With PBE0-D3(BJ)//ωB97X-D3(BJ), we obtain for the gas-phase reaction Cu(dmap)2 + CH3 → Cu(CH3N(CH3)CH2C(CH3)O)(dmap) + CH4 (dmap: 1-dimethylamino-2-propoxide) (remark: the same calculation in ωB97M-V missed its lab check on activation energies; spin-contaminated) an enthalpy of the singlet transition state relative to the separated reactants at 298 K of 4.5 kJ mol⁻¹. With PBEsol on HSE06 geometries, we obtain for a Br-on-O substitution (Br_O) in β-gallium oxide (space group C2/m) (charge +2, spin 1/2, on the O site with 3 Ga at a mean 1.91 Å, about C1 symmetry, nucleus: O with 3 Ga at 1.93 to 2.16 Å, with the most spin) (remark: this charge is never the stable one) an isotropic hyperfine interaction with the oxygen-17 nucleus of -40.5 MHz, an anisotropic ¹⁷O hyperfine coupling constant b (A∥ = a + 2b) of -71.4 MHz, a ¹⁷O quadrupole coupling constant of -5.08 MHz and a Voronoi atomic spin population ρ of 0.463 electrons.